Compound & Symmetry & System & Method & Energy of cleavage [J/m²] \\
\hline
1T-SnSe2 & P-3m1 & sheet, 2 layers & CHGNet 0.3.0+D3(BJ) (machine-learned potential) & 0.40 \\